DFT results

1. ordered Ga0.5Al0.5Sb in R3m: r2SCAN with independent particles and HSE06's gap difference in optical absorption threshold between polarizations 0.07 eV, ion-clamped dielectric constant within the independent-particle approximation (IPA) 11.67, maximum theoretical power conversion efficiency (PCE) of a solar absorber layer 500 nm thick 27.9 %, absorption coefficient at 589 nm 5.75 per μm
2. Cu3FeNa4O8 in R-3m: r2SCAN+U with independent particles and r2SCAN+U's gap difference in optical absorption threshold between polarizations 0.12 eV, ion-clamped dielectric constant within the independent-particle approximation (IPA) 7.13, absorption coefficient at 589 nm 25.81 per μm, maximum theoretical power conversion efficiency (PCE) of a solar absorber layer 30 nm thick 9.47 %
3. chalcopyrite As2BeSn, gap: own, wavelength: 2000, thickness: 500: r2SCAN with independent particles and r2SCANh's gap difference in optical absorption threshold between polarizations 0.11 eV, absorption coefficient at 2000 nm 0.00 per μm, maximum theoretical power conversion efficiency (PCE) of a solar absorber layer 500 nm thick 17.5 %, ion-clamped dielectric constant within the independent-particle approximation (IPA) 10.60
4. Cu2GeMgSe4 in I-42m: r2SCAN+rVV10 with independent particles and HSE06's gap difference in optical absorption threshold between polarizations 0.09 eV, ion-clamped dielectric constant within the independent-particle approximation (IPA) 8.10, maximum theoretical power conversion efficiency (PCE) of a solar absorber layer 500 nm thick 31.7 %, absorption coefficient at 589 nm 10.56 per μm
5. Cu2SiTe3 in Cc, gap: own, wavelength: 589, thickness: 500: r2SCAN with independent particles and r2SCANh's gap difference in optical absorption threshold between polarizations 0.16 eV, absorption coefficient at 589 nm 22.53 per μm, maximum theoretical power conversion efficiency (PCE) of a solar absorber layer 500 nm thick 26.7 %, ion-clamped dielectric constant within the independent-particle approximation (IPA) 12.14
6. Cr4FeMgO8 in F-43m: r2SCAN+U with independent particles and r2SCAN+U's gap difference in optical absorption threshold between polarizations 1.09 eV, ion-clamped dielectric constant within the independent-particle approximation (IPA) 4.78, absorption coefficient at 589 nm 0.53 per μm, maximum theoretical power conversion efficiency (PCE) of a solar absorber layer 50 nm thick 4.5 %
7. Ag2BaS4Si in I222, gap: HSE06, wavelength: 589, thickness: 500: r2SCAN+rVV10 with independent particles and HSE06's gap difference in optical absorption threshold between polarizations 0.18 eV, absorption coefficient at 589 nm 0.00 per μm, maximum theoretical power conversion efficiency (PCE) of a solar absorber layer 500 nm thick 3.2 %, ion-clamped dielectric constant within the independent-particle approximation (IPA) 5.67
8. ordered In0.75Ga0.25N in Cm: r2SCAN with independent particles and HSE06's gap difference in optical absorption threshold between polarizations 0.10 eV, ion-clamped dielectric constant within the independent-particle approximation (IPA) 6.67
9. AgInMgSe3 in Cm: r2SCAN with independent particles and HSE06's gap difference in optical absorption threshold between polarizations 0.51 eV, ion-clamped dielectric constant within the independent-particle approximation (IPA) 6.07, maximum theoretical power conversion efficiency (PCE) of a solar absorber layer 500 nm thick 26.5 %, absorption coefficient at 589 nm 5.18 per μm
10. ScMoO4 in Pbcn: r2SCAN+U with independent particles and r2SCAN+U's gap difference in optical absorption threshold between polarizations 0.34 eV, ion-clamped dielectric constant within the independent-particle approximation (IPA) 6.74, absorption coefficient at 589 nm 10.70 per μm, maximum theoretical power conversion efficiency (PCE) of a solar absorber layer 50 nm thick 13.5 %
11. Cu4HfTe4 in I-42m, gap: HSE06, wavelength: 800, thickness: 500: r2SCAN with independent particles and HSE06's gap difference in optical absorption threshold between polarizations 0.22 eV, absorption coefficient at 800 nm 0.00 per μm, maximum theoretical power conversion efficiency (PCE) of a solar absorber layer 500 nm thick 14.4 %, ion-clamped dielectric constant within the independent-particle approximation (IPA) 9.26
12. CoCu2O2Se2Sr2 in I4/mmm, gap: HSE06, wavelength: 193, thickness: 500: r2SCAN+rVV10 with independent particles and HSE06's gap difference in optical absorption threshold between polarizations 0.41 eV, absorption coefficient at 193 nm 81.84 per μm, maximum theoretical power conversion efficiency (PCE) of a solar absorber layer 500 nm thick 13.7 %, ion-clamped dielectric constant within the independent-particle approximation (IPA) 6.34
13. O5Sr3Ti in I4/mcm, gap: own, wavelength: 589, thickness: 500: r2SCAN with independent particles and r2SCAN's gap difference in optical absorption threshold between polarizations 0.11 eV, absorption coefficient at 589 nm 0.00 per μm, maximum theoretical power conversion efficiency (PCE) of a solar absorber layer 500 nm thick 0.4 %, ion-clamped dielectric constant within the independent-particle approximation (IPA) 3.89, Abbe value 24.6
14. Ca3PbS4 in Pmmm, gap: HSE06, wavelength: 589, thickness: 500: r2SCAN with independent particles and HSE06's gap difference in optical absorption threshold between polarizations 0.51 eV, absorption coefficient at 589 nm 0.00 per μm, maximum theoretical power conversion efficiency (PCE) of a solar absorber layer 500 nm thick 5.9 %, ion-clamped dielectric constant within the independent-particle approximation (IPA) 6.14, Abbe value 7.1
15. K2CuNbSe4 in Fddd, gap: HSE06, wavelength: 589, thickness: 500: r2SCAN with independent particles and HSE06's gap difference in optical absorption threshold between polarizations 0.15 eV, absorption coefficient at 589 nm 0.00 per μm, maximum theoretical power conversion efficiency (PCE) of a solar absorber layer 500 nm thick 6.3 %, ion-clamped dielectric constant within the independent-particle approximation (IPA) 5.45
16. ZnAlSbTe in R3m, gap: own, wavelength: 589, thickness: 500: r2SCAN with independent particles and r2SCANh's gap difference in optical absorption threshold between polarizations 0.36 eV, absorption coefficient at 589 nm 0.00 per μm, maximum theoretical power conversion efficiency (PCE) of a solar absorber layer 500 nm thick 13.8 %, ion-clamped dielectric constant within the independent-particle approximation (IPA) 8.37
17. Li2BaGeTe4 in I-42m: r2SCAN with independent particles and HSE06's gap difference in optical absorption threshold between polarizations 0.04 eV, ion-clamped dielectric constant within the independent-particle approximation (IPA) 6.62, maximum theoretical power conversion efficiency (PCE) of a solar absorber layer 30 nm thick 2.4 %, absorption coefficient at 589 nm 0.88 per μm
18. BeCdS2 in Pna21, gap: HSE06, wavelength: 589, thickness: 500: r2SCAN with independent particles and HSE06's gap difference in optical absorption threshold between polarizations 0.10 eV, absorption coefficient at 589 nm 0.00 per μm, maximum theoretical power conversion efficiency (PCE) of a solar absorber layer 500 nm thick 0.7 %, ion-clamped dielectric constant within the independent-particle approximation (IPA) 5.23, Abbe value 19.9
19. GeK2Te4 in P21/c, gap: HSE06, wavelength: 589, thickness: 500: r2SCAN with independent particles and HSE06's gap difference in optical absorption threshold between polarizations 0.06 eV, absorption coefficient at 589 nm 4.06 per μm, maximum theoretical power conversion efficiency (PCE) of a solar absorber layer 500 nm thick 21.2 %, ion-clamped dielectric constant within the independent-particle approximation (IPA) 6.20
20. Ba3O9TiWZn in P3m1, gap: own, wavelength: 589, thickness: 500: r2SCAN with independent particles and r2SCANh's gap difference in optical absorption threshold between polarizations 0.03 eV, absorption coefficient at 589 nm 0.00 per μm, maximum theoretical power conversion efficiency (PCE) of a solar absorber layer 500 nm thick 0.0 %, ion-clamped dielectric constant within the independent-particle approximation (IPA) 4.70, Abbe value 24.7
21. O5V3 in P2/c: r2SCAN+U with independent particles and r2SCAN+U's gap difference in optical absorption threshold between polarizations 0.10 eV, ion-clamped dielectric constant within the independent-particle approximation (IPA) 9.68, absorption coefficient at 589 nm 17.76 per μm, maximum theoretical power conversion efficiency (PCE) of a solar absorber layer 50 nm thick 10.8 %; vs expt.: electronic permittivity = 3.3 (semiconducting low-temperature phase, single crystal, 296 K, reflectance spectra)
22. Zn2AuF5 in Cmcm, gap: own, wavelength: 589, thickness: 500: r2SCAN with independent particles and r2SCAN0's gap difference in optical absorption threshold between polarizations 0.91 eV, absorption coefficient at 589 nm 0.00 per μm, maximum theoretical power conversion efficiency (PCE) of a solar absorber layer 500 nm thick 2.1 %, ion-clamped dielectric constant within the independent-particle approximation (IPA) 2.64, Abbe value 40.2
23. SbSiTe3 in R-3: r2SCAN with independent particles and HSE06's gap difference in optical absorption threshold between polarizations 0.13 eV, ion-clamped dielectric constant within the independent-particle approximation (IPA) 13.64
24. Cu2CoB2O6 in P21/c: r2SCAN+U with independent particles and r2SCAN+U's gap difference in optical absorption threshold between polarizations 0.10 eV, ion-clamped dielectric constant within the independent-particle approximation (IPA) 4.01, absorption coefficient at 589 nm 7.82 per μm, maximum theoretical power conversion efficiency (PCE) of a solar absorber layer 30 nm thick 6.31 %
25. NdS2 in P21/c: r2SCAN with independent particles and HSE06's gap difference in optical absorption threshold between polarizations 0.24 eV, ion-clamped dielectric constant within the independent-particle approximation (IPA) 7.93, maximum theoretical power conversion efficiency (PCE) of a solar absorber layer 30 nm thick 1.61 %, absorption coefficient at 589 nm 0.09 per μm
26. Mg3Nb6O11 in P-3m1: r2SCAN with independent particles and HSE06's gap difference in optical absorption threshold between polarizations 0.00 eV, ion-clamped dielectric constant within the independent-particle approximation (IPA) 7.71
27. HfMgN2 in I41/amd: r2SCAN with independent particles and HSE06's gap difference in optical absorption threshold between polarizations 0.16 eV, ion-clamped dielectric constant within the independent-particle approximation (IPA) 6.87, maximum theoretical power conversion efficiency (PCE) of a solar absorber layer 500 nm thick 3.2 %, absorption coefficient at 589 nm 0.01 per μm
28. Li2Mg3Si2 in R3m, gap: own, wavelength: 589, thickness: 500: r2SCAN with independent particles and r2SCANh's gap difference in optical absorption threshold between polarizations 0.03 eV, absorption coefficient at 589 nm 7.34 per μm, maximum theoretical power conversion efficiency (PCE) of a solar absorber layer 500 nm thick 7.3 %, ion-clamped dielectric constant within the independent-particle approximation (IPA) 13.15
29. ordered Ge0.25Si0.75 in I-42d: r2SCAN with independent particles and G0W0's gap difference in optical absorption threshold between polarizations 0.27 eV, ion-clamped dielectric constant within the independent-particle approximation (IPA) 11.23, maximum theoretical power conversion efficiency (PCE) of a solar absorber layer 500 nm thick 4.3 %, absorption coefficient at 589 nm 0.00 per μm
30. zinc-blende CdSe in F-43m, gap: G0W0, wavelength: 589, thickness: 50: r2SCAN with independent particles and G0W0's gap difference in optical absorption threshold between polarizations 0.00 eV, absorption coefficient at 589 nm 4.97 per μm, maximum theoretical power conversion efficiency (PCE) of a solar absorber layer 50 nm thick 11.7 %, ion-clamped dielectric constant within the independent-particle approximation (IPA) 5.95; vs expt.: CdSe (P63mc): electronic permittivity = 6.4
31. Ca2O8V3 in C2/m: r2SCAN+U with independent particles and r2SCAN+U's gap difference in optical absorption threshold between polarizations 0.33 eV, ion-clamped dielectric constant within the independent-particle approximation (IPA) 5.43, absorption coefficient at 589 nm 3.71 per μm, maximum theoretical power conversion efficiency (PCE) of a solar absorber layer 50 nm thick 6.4 %
32. ordered Ge0.125Si0.875 in P-43m, gap: HSE06, wavelength: 589, thickness: 500: r2SCAN with independent particles and HSE06's gap difference in optical absorption threshold between polarizations 0.00 eV, absorption coefficient at 589 nm 0.27 per μm, maximum theoretical power conversion efficiency (PCE) of a solar absorber layer 500 nm thick 6.2 %, ion-clamped dielectric constant within the independent-particle approximation (IPA) 11.31